Simulation summary

At the r2SCAN+rVV10 level, the reaction O-InMe2* + MeOH → O-InMe(OMe)* + CH4 (co-reactant's ligand exchange; following O-H* + InMe3 → O-InMe2* + CH4; the grafted In is bonded to one O and one OH of the surface) on OH-terminated α-cristobalite SiO2(101) with 4.9 OH nm⁻² as single silanols (1.63 nm² surface cell) (remark: this method missed its lab check on barriers) shows an activation energy from the adsorbed state of 1.12 eV, a relative energy of the TS (separated reactants = 0) of 0.18 eV and a reverse activation energy relative to the adsorbed products of 1.30 eV.